First-principles data

crystal	symmetry	system	method	result
Ag3InGa2Se6	I-4	-	strained cells' levels (r²SCAN, without spin-orbit coupling)	electrons' deformation potential 5.1 eV
(010)-oriented gamma-Y2Si2O7 surface	P2_1/c	-	r2SCAN	ionization potential 6.7 eV
Ta3Os	P4/mmm	(110) surface	PBEsol	surface energy 3.0 J/m2
Dy2NiCu3Si4	P-4m2	-	r2SCAN	volume 15 Å³/atom
(110)-oriented AuKO2 surface	Pmmm	-	r2SCAN	surface energy 0.3 J/m2
WVRbO6	Cc	-	r2SCAN	density 5.29 g/cm³; energy above competing phases 4 meV/atom; cohesive energy 5.82 eV/atom
LiCuO2	P21/c	-	r²SCAN+U	density 4.65 g/cm³; energy above competing phases 52 meV/atom
Ba7Ca2Mn5O20	R-3m	-	r²SCAN+U	density 5.61 g/cm³; energy above competing phases 60 meV/atom
ScCuO2	R-3m	temperature: 300	Boltzmann equation in PET-MAD, on a structure that the potential relaxed and DFT didn't	mean lattice thermal conductivity at 300 K by the Boltzmann equation in a learned potential 23.93 W/(m K); lattice thermal conductivity in its best direction at 300 K by the Boltzmann equation in a learned potential 34.81 W/(m K); lattice thermal conductivity in its worst direction at 300 K by the Boltzmann equation in a learned potential 18.49 W/(m K); ratio of the best direction's lattice thermal conductivity to the worst's at 300 K by the Boltzmann equation in a learned potential 1.88; mean lattice thermal conductivity with one isotope of each element at 300 K by the Boltzmann equation in a learned potential 24.37 W/(m K); mean width of the phonons, as a share of their frequency, at 300 K by the Boltzmann equation in a learned potential 1.38 %
La2Rh5PdB4	Pmmm	spin-orbit: if heavy	linear response in r²SCAN	electron-phonon coupling λ 0.59
PtFe3	P4/mmm	-	r2SCAN	calculated band gap 0.0 eV
ReWV2	Fm-3m	spin-orbit: if heavy	the Boltzmann equation for a metal (r²SCAN, scaled by Ziman's formula, with PBEsol's spin-orbit correction)	phonon-limited resistivity at 77 K by Ziman's formula in r2SCAN, with any correction for spin-orbit coupling 0.45 μΩ cm